* BaCaAg₂P₂ [#164]: PET-MAD-S 1.6 (machine-learned potential) (remark: without LO-TO splitting) top zone-centre optical mode 231 cm-1
* CdInAlTe4 [I-4]: mTASK (remark: doubtful) electron effective mass 0.25 mₑ
* GeCu₂O₄ [#15]: MACE-MPA-0+D3(BJ) (machine-learned potential) lowest optical phonon frequency at Γ (imaginary shown as negative) 102.2 cm-1
* BaMgIn₃ [#119], -1% equibiaxial strain in (001): hybrid DFT (HSE06) calculated bandgap energy 0.00 eV